DFT results

[HSE06] Au5Cu4Ga2(001) [No. 12], 9.6 Å thick film: electronic DOS in a window of about ±0.2 eV centered on the Fermi energy = 0.278 states/eV per atom
[WC] bct Sn(101) [No. 139], 7.7 Å thick film (remark: doubtful): electronic DOS in a window of about ±0.2 eV centered on the Fermi energy = 0.509 states/eV per atom